triclinic MgZnCdS₃ (P1) by DFT (r2SCAN) (remark: without LO-TO splitting) -> maximum zone-center phonon frequency (no LO-TO splitting) 354 1/cm
rhombohedral KTlI₂ (R3m), +3% [112̄0] uniaxial strain by DFT (r2SCAN) (remark: without LO-TO splitting) -> maximum zone-center phonon frequency (no LO-TO splitting) 107 1/cm
Rb2TeO3 (P321) by DFT (r2SCAN) (remark: without LO-TO splitting) -> maximum zone-center phonon frequency (no LO-TO splitting) 769 1/cm
trigonal AsSeCl (P3m1), +1.5% biaxial strain parallel to (0001) by rVV10 (remark: without LO-TO splitting) -> maximum zone-center phonon frequency (no LO-TO splitting) 251 1/cm